Task: estimate the DFT (r2SCAN) result for HfZr2O6 (Immm) (at 8 GPa).
Answer: computed smallest direct gap 4.264 eV

Q: What does DFT (r2SCAN) give for tetragonal TaRuCoAl (P4mm) (P = 6 GPa) (remark: without LO-TO splitting)?
A: The highest zone-center phonon is 394 cm-1.

Task: estimate the DFT-PBE result for rhombohedral zinc silicon nitride (R-3m) (+1.8% [0001]/[11-20] shear strain).
Answer: computed band gap 2.10 eV

Q: What does PET-MAD-S 1.6 (machine-learned potential) give for monoclinic GeSi2O6 (C2)?
A: The volume is 13.0 Å³/atom.

Task: estimate the DFT-PBEsol result for Ge2HfZrO6 (R3m).
Answer: volume 14.0 Å³/atom

Q: What does DFT-PBEsol give for monoclinic ordered Sn0.5Si0.5O2 (P2_1)?
A: The electron effective mass is 0.58 m_e.

Q: What does DFT-PBEsol give for trigonal AlBNP (P3m1)?
A: The computed smallest direct gap is 1.255 eV.

Task: estimate the DFT (LDA) result for tetragonal K3SbNb2O9 (P4/mmm) (remark: doubtful: it includes the strain energy of another functional's geometry).
Answer: formation energy -2.55 eV/atom

Task: estimate the DFT (r2SCAN) result for trigonal Y3Al2BN6 (P3m1) (lattice fixed to that of In3Al2BN6).
Answer: electron effective mass 0.31 m_e

Task: estimate the PET-OMat-S (machine-learned potential) result for monoclinic ordered W0.6Mo0.4 (C2/m) ((001) in-plane biaxial strain of +0.8%).
Answer: energy relative to the unstrained cell 3.139 meV/atom and mean in-plane stress, positive in tension 3.891 GPa

Task: estimate the GW (G0W0 from PBE) result for tetragonal InGa2N3 (I-4m2) ((001) in-plane biaxial strain of -1%).
Answer: computed smallest direct gap 1.465 eV

Task: estimate the DFT (r2SCAN) result for orthorhombic ordered Ge0.5Si0.5O2 (C222_1) (lattice fixed to that of SnSiO4).
Answer: electron effective mass 0.53 m_e

Task: estimate the DFT-PBEsol result for orthorhombic ordered Ta0.5Nb0.5N (Imm2).
Answer: density 11.76 g/cm³, mean distance to the nearest neighbour 2.207 Å, lattice constant a 2.887 Å, lattice constant b 2.888 Å, lattice constant c 10.22 Å and mean distance from the N site to its 6 nearest neighbours 2.219 Å

Task: estimate the DFT-PBEsol result for rhombohedral Hf3O (R-3c) (remark: doubtful).
Answer: density of states within about 0.2 eV of the Fermi level 0.318 states/eV per atom

Task: estimate the Stillinger-Weber (force field) result for tetragonal Hg6ZnS7 (I-4m2).
Answer: bulk modulus 71 GPa

Q: What does DFT (LDA) give for tetragonal W4NbC5 (I4/mmm)?
A: The density of states within about 0.2 eV of the Fermi level is 0.475 states/eV per atom.